Computed values

Task: estimate the r2SCAN+rVV10//rev-vdW-DF2 result for the reaction Mo(CH3C(CH2)(CH3)N)((CH3)3CN)(N(CH3)2)2* → Mo((CH3)3CN)(N(CH3)2)2* + CH3C(CH2)(CH3)N* on Mo(111) (remark: the same calculation in rev-vdW-DF2 missed its lab check; further bonds break past the saddle).
Answer: activation barrier from the adsorbed reactant 0.28 eV

Q: What does optB88-vdW//rev-vdW-DF2 give for the reaction Ru(acac)(CO)* → Ru(CO)* + acac* on Ru(10-15) (acac: acetylacetonate) (remark: the same calculation in rev-vdW-DF2 missed its lab check; the barrier may be too low, as DFT didn't follow the whole path)?
A: The activation barrier from the adsorbed reactant is 0.48 eV.